DFT results

We ran SevenNet-0 (machine-learned potential) on Ca4H6BrCl [C2/m] (+3% uniaxial strain along [010]) and found that its energy relative to the unstrained cell is 1.616 meV/atom and its uniaxial stress, positive in tension is 1.091 GPa. When V4W3 [I4/mmm] (+3.6% shear strain between [110] and [001]) is calculated with PET-OMat-S (machine-learned potential), the energy relative to the unstrained cell is 2.335 meV/atom and the shear stress is 1.470 GPa. When orthorhombic Sc$_2$PSe [Pmmn, No. 59] (biaxially strained by +1.5% in the (001) plane) is calculated with PET-OMat-S (machine-learned potential), the energy relative to the unstrained cell is 4.660 meV/atom and the mean in-plane stress, positive in tension is 2.463 GPa. We ran PET-OMat-S (machine-learned potential) on trigonal silver aluminium sulfide [P3m1, No. 156] (ε_[11$\bar{2}$0] = +0.5%, uniaxial) (remark: doubtful: this method may have relaxed the cell to another structure than the given one) and found that its energy relative to the unstrained cell is -1.904 meV/atom and its uniaxial stress, positive in tension is 0.315 GPa. We ran r²SCAN on triclinic Ti$_2$VTe$_4$ [P$\bar{1}$, No. 2] (biaxially strained by +2.4% in the (001) plane, cell otherwise fixed) (remark: doubtful) and found that its energy relative to the unstrained cell is 10.34 meV/atom and its mean in-plane stress, positive in tension is 2.617 GPa. When cubic CuIr$_7$ [Fm$\bar{3}$m, No. 225] (biaxially strained by -2% in the (001) plane) is calculated with GFN1-xTB (tight binding), the energy relative to the unstrained cell is 9.879 meV/atom and the mean in-plane stress, positive in tension is -6.047 GPa. We ran PBEsol on tetragonal Ti$_5$TaSb$_2$ [P$\bar{4}$m2, No. 115] (ε_[001] = +1%, uniaxial) and found that its energy relative to the unstrained cell is 0.976 meV/atom and its uniaxial stress, positive in tension is 1.842 GPa. When hexagonal lanthana [P$\bar{3}$m1, No. 164] (+4.5% shear, axes [1$\bar{1}$00] and [0001]) is calculated with r²SCAN, the energy relative to the unstrained cell is 6.783 meV/atom and the shear stress is 2.950 GPa.